First-principles data

DFT-LDA run on phenacite-type Ge3N4, (0001) face, 6.2 Å thin film finished: conduction band minimum below the vacuum level = 5.0 eV
HSE06 hybrid DFT run on GeSb2Se4 (R3m, No. 160), sheet, thickness 1 layer (remark: doubtful) finished: conduction band minimum below the vacuum level = 4.7 eV
GGA-PBE run on In (Cmce, No. 64), (001) face, 7.6 Å thin film (remark: doubtful) finished: near-Fermi-level density of states (DOS, window half-width ≈ 0.2 eV) = 0.441 states/eV per atom
GGA-PBEsol run on SnSi2O6 (C2), Cl substituting for O (site 2 of 3), 1 in 24 finished: lattice parameter a = 9.154 angstrom, unit-cell edge length b = 4.991 angstrom, c-axis lattice parameter = 5.728 angstrom, average of the 2 shortest interatomic distances from the doping site = 2.249 angstrom, relative change in volume per atom = 2.326 %
GGA-PBEsol run on VInC2 (P6_3mc, No. 186) finished: bulk modulus = 147 GPa
r2SCAN+rVV10 run on WMoTe4 (P-6m2) finished: lattice parameter a = 3.546 angstrom, c-axis lattice parameter = 14.22 angstrom
GGA-PBE run on PtCo2Ti3GeSi2 (Amm2, No. 38) finished: atomic volume = 14 A^3/atom
DFT-LDA run on CdNiTiTe4 (R3m), sheet, 1 layer finished: energy of cleavage = 0.3 J m⁻²
rev-vdW-DF2 run on SnGeS2Se2 (Pm, No. 6) (remark: doubtful: it includes the strain energy of another functional's geometry) finished: enthalpy of formation = -0.3 eV per atom
PBE+D3(BJ) run on PbI2 (P6_3mc, No. 186), sheet, 2L finished: conduction band minimum below the vacuum level = 3.8 eV
GGA-PBE run on AlScIn2O6 (P-6m2, No. 187), neutral scandium-site vacancy, 40 atoms/cell finished: total magnetization of the cell = 3 Bohr magnetons, highest spin moment of any atom = 0.555 Bohr magnetons
PET-OMAD-S (machine-learned potential) run on Nb4CN (P2_1/m, No. 11) finished: bulk modulus = 204 GPa
r2SCAN meta-GGA run on Sc3GaAlN5 (I4mm) finished: electron band mass = 0.28 m_e
GFN1-xTB (tight binding) run on SnSi5Ge6 (P3m1, No. 156), phosphorus replacing germanium (site 1 of 6), site fraction 1/24 finished: computed highest occupied to lowest unoccupied eigenvalue gap = 0.000 eV
PBE+D4 run on Cs2O6BrCl (Cm) (remark: doubtful: it includes the strain energy of another functional's geometry) finished: enthalpy of formation = -0.7 eV per atom
PBE+D3(BJ) run on 4H-CdI2, sheet, 3L finished: conduction band minimum below the vacuum level = 4.0 eV